Simulation summary

When the (110) surface of Mg4ZrAg5 (P4/mmm) (4.5 Å film) is calculated with DFT-PBEsol, the theoretical band gap is 0.00 eV.
We ran HISS on Y2RhSn(100) surface (P2_1/m, no. 11) (11.6 Å film) and found that its theoretical band gap is 0.00 eV.